cubic Zr$_3$MgAs (space group Pm$\bar{3}$m) by DFT-PBEsol -> atomic volume 24.9 Å³ per atom
tetragonal V$_2$TiN (space group P4/nmm) by DFT (r2SCAN) -> 300 K lattice-scattering resistivity in the basal plane 36.08 micro-ohm cm, phonon-limited resistivity along the c axis at 300 K 51.85 micro-ohm cm, λ$_e$-ph 0.528, electron mean free path at 300 K 3.038 nm
monoclinic MoWTaP$_3$ (space group Cm) by DFT-PBEsol -> K$_0$ 235 GPa
hexagonal NiRhP (space group P$\bar{6}$2m) by MACE-MPA-0 (machine-learned potential) -> atomic volume 12.1 Å³ per atom
tetragonal Ga$_2$ZnPt$_3$ (space group P4/mmm) by N12 -> heat of formation -0.62 eV atom⁻¹
triclinic SnCd$_2$GeBr$_8$ (space group P$\bar{1}$) by rVV10 -> atomic volume 30.8 Å³ per atom
tetragonal AuNiCo$_4$ (space group P4/mmm) by DFT (r2SCAN) -> heat of formation 0.11 eV atom⁻¹
GaSbTeO6 (space group P312) by hybrid DFT (HSE06) (remark: without LO-TO splitting) -> highest optical phonon frequency at Γ 700 cm⁻¹
HfZr2O (space group Cmmm) by hybrid DFT (HSE06) -> calculated bandgap energy 0.00 eV
tetragonal Al$_2$InP$_3$ (space group I$\bar{4}$m2), uniaxial strain ε = +1% along [001] by DFT-PBEsol -> lowest zone-center optical phonon frequency (negative if imaginary) 85.07 cm⁻¹, directionally averaged lattice thermal conductivity κ$_L$ at 300 K 28.84 W/mK, 300 K lattice thermal conductivity (LTC) transverse to the c axis 33.39 W/mK, directionally averaged lattice thermal conductivity at 300 K without isotope scattering 28.90 W/mK
cubic ZnAuTiMg (space group F$\bar{4}$3m) by DFT (r2SCAN) (remark: without LO-TO splitting) -> highest optical phonon frequency at Γ 270 cm⁻¹
hexagonal TlLaSe$_2$ (space group P6$_3$/mmc) by PET-OMAD-S (machine-learned potential) -> K$_0$ 36 GPa
monoclinic LaHSe$_2$ (space group P2$_1$/m) by SevenNet-0 (machine-learned potential) -> lowest zone-center optical phonon frequency (negative if imaginary) 52.50 cm⁻¹
chalcopyrite ZnGeAs2 (space group I-42d) by DFT-PBEsol -> lowest zone-center optical phonon frequency (negative if imaginary) 66.37 cm⁻¹
CdIn2SnAs4 (space group I-42m) by HISS -> calculated bandgap energy 0.71 eV
rhombohedral HfBi$_2$MgO$_6$ (space group R3) by hybrid DFT (HSE06) -> lowest zone-center optical phonon frequency (negative if imaginary) 72.21 cm⁻¹
rhombohedral AgLi$_4$Cl$_5$ (space group R3m), in the Li$_4$AgBr$_5$ lattice by DFT (r2SCAN) -> lowest zone-center optical phonon frequency (negative if imaginary) 27.29 cm⁻¹, one-third of the trace of the high-frequency dielectric tensor 2.404, isotropically averaged refractive index n(λ → ∞) 1.550, n$_e$ − n$_o$ -0.009
D03 AlFe$_3$, biaxially strained by +2.4% in the (111) plane by PET-OMat-S (machine-learned potential) -> atomic volume 12.2 Å³ per atom
orthorhombic SnCsH (space group Ama2) by hybrid DFT (HSE06) -> a-axis lattice constant 4.823 Å, b-axis length 14.31 Å, cell parameter along the c axis 6.029 Å, ρ 4.033 g/cm3, mean nearest-neighbour distance 2.167 Å, smallest first-neighbour distance of hydrogen 1.798 Å
CaSnO3 (space group Cmcm) by DFT (r2SCAN) (remark: without LO-TO splitting) -> highest optical phonon frequency at Γ 695 cm⁻¹
trigonal CuIr$_2$Mg$_6$ (space group P$\bar{3}$m1) by hybrid DFT (HSE06) -> atomic volume 16.5 Å³ per atom
cubic Ni$_3$RuSi$_8$ (space group Pm$\bar{3}$m) by MS-B86bl (remark: doubtful: it includes the strain energy of another functional's geometry) -> heat of formation -0.33 eV atom⁻¹
tetragonal Al$_5$Rh$_4$Ru (space group P4/mmm) by hybrid DFT (HSE06) -> heat of formation -1.29 eV atom⁻¹
Na3H2F (space group I4/mmm) by DFT-PBEsol -> low-frequency dielectric constant 7.8